## Co4Al3Fe [P4/mmm]
rev-vdW-DF2 results
remark: doubtful: it includes the strain energy of another functional's geometry
ΔE$_f$: -0.45 eV/atom

## Ge7Si [P3m1], -2.25% uniaxial strain along [11-20]
GFN1-xTB (tight binding) results
remark: without LO-TO splitting
highest Γ-point phonon frequency: 326 cm⁻¹